When α-Zr is calculated with DFT-r2SCAN, the density of states within about 0.2 eV of the Fermi level is 0.844 states/eV per atom and the mean Fermi velocity is 3.419 10⁵ m/s.
When Hf2SSeTe2 [P3m1] is calculated with r2SCAN+rVV10 (remark: doubtful), the density of states within about 0.2 eV of the Fermi level is 0.274 states/eV per atom.